{"compound": "a Ge vacancy near the interface of SiO2 on Si0.75Ge0.25(001) strained to Si", "system": "4.7 Å into the Si0.75Ge0.25 from interface 2, at a site bonded to 1 Ge + 3 Si", "method": "HSE06", "remark": "one site in one model; one charge is only metastable; a nearby site is lower; a lower state of another sort isn't counted; this method missed its lab check", "ET,vert(+1→0) − EV(Si0.75Ge0.25) [eV]": 0.05, "E_rel (q: +1 → 0, after the vertical transition) [eV]": 0.12, "ET,vert(0→+1) − EV(Si0.75Ge0.25) [eV]": -0.41, "E_rel (q: 0 → +1, after the vertical transition) [eV]": 0.34, "configuration-coordinate difference ΔQ between the +1 and 0 charge states [amu^½ Å]": 7.4}